When gaseous SiMe2(SiMe3)⁺ (singlet, cation of: dimethyl(trimethylsilyl)silicon) is calculated with ωB97X-D3(BJ), the vibrational zero-point energy is 5.051 eV.

We ran ωB97X-D3(BJ) on gaseous Ir(EtCp)⁻ (quartet, anion of: (ethylcyclopentadienyl)iridium) and found that its vibrational zero-point energy is 3.776 eV.